DFT results

Task: estimate the PBEsol ΔSCF on r2SCAN geometries result for a Si substitutional on B adjacent to an interstitial H atom (Si_B–H_i) in cubic BAs in #216 (charge 0, atom: As with 3 B at 2.07 Å and 1 Si at 2.43 Å, 2.4 Å from the defect) (remark: such values missed their lab check; one k-point can split like atoms by about 0.3 eV).
Answer: core-level As 3d binding-energy shift (relative to the perfect crystal) -0.33 eV

Q: What does PBEsol ΔSCF on r2SCAN geometries give for an As-on-Ga antisite defect adjacent to a Ga-on-As antisite defect (AsGa–GaAs) in GaAs (charge 0, atom: As with 1 Ga at 2.49 Å and 3 As at 2.49 Å, part of the defect) (remark: such values missed their lab check; one k-point can split like atoms by about 0.3 eV)?
A: The core-level As 3d binding-energy shift (relative to the perfect crystal) is 1.21 eV.

Task: estimate the r2SCAN ΔSCF result for Ag on Ga's site in CuAu-I ordered InGaAs2 in P-4m2 (In and Ga in alternate (001) planes (the real alloy is mostly random), charge 0, atom: As with 1 Ga at 2.42 Å, 1 Ag at 2.56 Å and 2 In at 2.61 Å, 2.6 Å from the defect) (remark: such values missed their lab check; the ground state's spin is unsure; one k-point can split like atoms by about 0.3 eV; less sure, as charge may have moved towards the hole).
Answer: core-level As 3d binding-energy shift (relative to the perfect crystal) -0.46 eV and final-state (screening) part of the As 3d shift (relative to the perfect crystal) -0.21 eV

Task: estimate the PBEsol ΔSCF on r2SCAN geometries result for As on C's site next to Be on C's site in C in Fd-3m (charge +1, atom: As with 6 C at 1.84 to 2.30 Å and 1 Be at 1.97 Å, part of the defect) (remark: such values missed their lab check; one k-point can split like atoms by about 0.3 eV).
Answer: core-level As 3d binding-energy shift (relative to As on C's site at charge +1) -0.24 eV

Q: What does r2SCAN ΔSCF on HSE06 geometries give for an As atom (bonded to 1 H at 1.53 Å, 2 Ga at 2.49 to 2.50 Å and 1 In at 2.66 Å; bonded to the added H; 9.7 Å into the In0.5Ga0.5As from the other interface) at interstitial H (charge +1; 9.0 Å into the In0.5Ga0.5As from the interface) in a stack of Al2O3/In0.5Ga0.5As(001) stack (As-terminated substrate) (remark: atoms' shifts narrowly missed their lab check; one small model of the interface; the alloy is an ordered stand-in)?
A: The core-level As 3d binding-energy shift (relative to the mean line inside the In0.5Ga0.5As without the defect) is 0.88 eV.

Task: estimate the PBEsol ΔSCF on r2SCAN geometries result for a C substitutional on As adjacent to an interstitial H atom (C_As–H_i) in AlAs (charge 0, atom: As with 4 Al at 2.40 to 2.48 Å, 3.5 Å from the defect) (remark: such values missed their lab check; one k-point can split like atoms by about 0.3 eV).
Answer: core-level As 3d binding-energy shift (relative to the perfect crystal) 0.22 eV